DFT results

* Pt (Fm-3m), Si on Pt's site at the intrinsic stacking fault on (111): r2SCAN meta-GGA (remark: this method missed its lab check; a lower structure may be missing; may be too low, as whole planes slid) change in fault energy per 1% of sites, estimated for a dilute random solid solution -82.0 mJ/m²
* Zr (No. 194), Y on Zr's site at the I2 stacking fault on (0001): r2SCAN meta-GGA (remark: this method missed its lab check) change in fault energy per 1% of sites, estimated for a dilute random solid solution 3.9 mJ/m²
* Au (No. 225), Ca on Au's site at the intrinsic stacking fault on (111): r2SCAN (VASP) (remark: this method missed its lab check) change in fault energy per 1% of sites, estimated for a dilute random solid solution -0.9 mJ/m²
* Hf (P63/mmc), Sc on Hf's site at the I2 stacking fault on (0001): r2SCAN meta-GGA (remark: this method missed its lab check) change in fault energy per 1% of sites, estimated for a dilute random solid solution 5.6 mJ/m²
* Cu (No. 225), Al on Cu's site at the extrinsic stacking fault on (111): r2SCAN meta-GGA (remark: this method missed its lab check) change in fault energy per 1% of sites, estimated for a dilute random solid solution -5.8 mJ/m²
* Ru (No. 194), Pt on Ru's site at the I2 stacking fault on (0001): r2SCAN meta-GGA (remark: this method missed its lab check) change in fault energy per 1% of sites, estimated for a dilute random solid solution -16.0 mJ/m²
* Al (No. 225), Ir on Al's site at the coherent twin boundary on (111): r2SCAN (VASP) (remark: this method missed its lab check) change in fault energy per 1% of sites, estimated for a dilute random solid solution 7.4 mJ/m²
* Rh (No. 225), As on Rh's site at the coherent twin boundary on (111): r2SCAN meta-GGA (remark: this method missed its lab check) change in fault energy per 1% of sites, estimated for a dilute random solid solution -4.1 mJ/m²